DFT results

r²SCAN molecular dynamics predicts that one impact of a neutral 25 eV Ar atom on β-Si3N4(0001) slab carrying 6.0 NH2 and 6.0 NH per square nanometer (incident along the normal, aimed at a point 0.1 Å from the highest Si atom, on a line that passes 0.52 Å from H 0.9 Å above the top and 0.98 Å from N at the top, slab at 0 K, depths below the host's highest atom, negative above it) (remark: one trajectory, not a mean) has an instantaneous projectile kinetic energy (t = 1.2 fs) of 25.01 eV, an instantaneous projectile kinetic energy (t = 7.1 fs) of 24.95 eV, an instantaneous projectile kinetic energy (t = 13 fs) of 24.24 eV, an instantaneous projectile kinetic energy (t = 19 fs) of 20.44 eV, an instantaneous projectile kinetic energy (t = 25.7 fs) of 14.28 eV and an instantaneous projectile kinetic energy (t = 34 fs) of 10.01 eV.
r²SCAN molecular dynamics predicts that one impact of a neutral 25 eV Ne atom on bare Si(100), with buckled dimers (p(2×2)) (incident along the normal, aimed at a point 0.1 Å from the highest Si atom, on a line that passes 0.10 Å from Si at the top and 1.82 Å from Si 1.4 Å below the top, slab at 0 K, depths below the host's highest atom, negative above it) (remark: one trajectory, not a mean) has an instantaneous projectile kinetic energy (t = 0.8 fs) of 24.95 eV, an instantaneous projectile kinetic energy (t = 5.1 fs) of 24.68 eV, an instantaneous projectile kinetic energy (t = 9.3 fs) of 23.30 eV, an instantaneous projectile kinetic energy (t = 13.8 fs) of 17.81 eV, an instantaneous projectile kinetic energy (t = 17.1 fs) of 5.51 eV and an instantaneous projectile kinetic energy (t = 29.6 fs) of 0.69 eV.
r²SCAN molecular dynamics predicts that one impact of a neutral 25 eV Ar atom on α-quartz SiO2(0001) with 9.7 geminal silanols per nm², after adding 2.8 HCl per nm² (incident along the normal, on a line that passes 1.88 Å from Cl 2.1 Å above the top and 0.48 Å from H 0.6 Å above the top, slab at 0 K, depths below the host's highest atom, negative above it) (remark: the total energy wasn't well conserved; one trajectory, not a mean) has an instantaneous projectile kinetic energy (t = 39 fs) of 13.66 eV, an instantaneous projectile kinetic energy (t = 41.3 fs) of 10.87 eV, an instantaneous projectile kinetic energy (t = 87.5 fs) of 1.71 eV, an instantaneous projectile kinetic energy (t = 157.7 fs) of 0.92 eV, an instantaneous projectile kinetic energy (t = 232.4 fs) of 0.76 eV and an instantaneous projectile kinetic energy (t = 324.6 fs) of 0.82 eV.
r²SCAN molecular dynamics gives one impact of a neutral 50 eV Ar atom on reconstructed F-terminated a-Al2O3 surface (incident along the normal, aimed at a point 0.1 Å from the highest atom, which is F, on a line that passes 0.07 Å from F 1.3 Å above the top and 0.98 Å from Al at the top, slab at 0 K, depths below the host's highest atom, negative above it) (remark: one trajectory, not a mean; a learned potential made the glass) an instantaneous projectile kinetic energy (t = 0.8 fs) of 50.01 eV, an instantaneous projectile kinetic energy (t = 5 fs) of 49.85 eV, an instantaneous projectile kinetic energy (t = 9.2 fs) of 47.76 eV, an instantaneous projectile kinetic energy (t = 14.3 fs) of 30.21 eV, an instantaneous projectile kinetic energy (t = 16.2 fs) of 20.84 eV and an instantaneous projectile kinetic energy (t = 22.5 fs) of 4.25 eV.
r²SCAN molecular dynamics gives one impact of a neutral 15 eV Ar atom on unsupported monolayer graphene (incident along the normal, on a line that passes 1.10 Å from C at the top and 1.11 Å from C at the top, slab at 0 K, depths below the host's highest atom, negative above it) (remark: one trajectory, not a mean) an instantaneous projectile kinetic energy (t = 86.9 fs) of 1.37 eV.
r²SCAN molecular dynamics predicts that one impact of a neutral 5 eV H atom on bare TiN(100) slab (incident along the normal, on a line that passes 1.08 Å from N at the top and 1.12 Å from Ti 0.2 Å below the top, slab at 0 K, at the moment of the greatest force on the projectile) (remark: the total energy wasn't well conserved; one trajectory, not a mean; leaves out the loss to the electrons, which may be larger) has an instantaneous projectile kinetic energy of 0.45 eV.
r²SCAN molecular dynamics predicts that one impact of a neutral 25 eV Ar atom on fluorinated monoclinic HfO2(-111), with 18.3 F per nm², after adding 3.1 HF per nm² (incident along the normal, aimed at a point 0.1 Å from the highest Hf atom, on a line that passes 0.82 Å from F 1.7 Å above the top and 0.10 Å from Hf at the top, slab at 0 K, at the moment of the greatest force on the projectile) (remark: the total energy wasn't well conserved; one trajectory, not a mean) has an instantaneous projectile kinetic energy of 14.65 eV.
r²SCAN molecular dynamics gives one impact of a neutral 25 eV Ar atom on bare MgO(100) slab (incident along the normal, aimed at a point 0.1 Å from the highest atom, which is O, on a line that passes 0.09 Å from O at the top and 0.10 Å from Mg 2.1 Å below the top, slab at 0 K, depths below the host's highest atom, negative above it) (remark: the total energy wasn't well conserved; one trajectory, not a mean) an instantaneous projectile kinetic energy (t = 59.8 fs) of 1.54 eV, an instantaneous projectile kinetic energy (t = 81.1 fs) of 2.37 eV, an instantaneous projectile kinetic energy (t = 98.6 fs) of 2.73 eV, an instantaneous projectile kinetic energy (t = 116.4 fs) of 3.16 eV, an instantaneous projectile kinetic energy (t = 131.4 fs) of 3.51 eV and an instantaneous projectile kinetic energy (t = 146.4 fs) of 3.59 eV.
r²SCAN molecular dynamics predicts that one impact of a neutral 5 eV F atom on bare amorphous InGaZnO4 (incident along the normal, aimed at a point 0.1 Å from the highest In atom, on a line that passes 1.69 Å from O at the top and 0.10 Å from In 1.2 Å below the top, slab at 0 K, at the moment of the greatest force on the projectile) (remark: the total energy wasn't well conserved; one trajectory, not a mean; a learned potential made the glass) has an instantaneous projectile kinetic energy of 0.39 eV.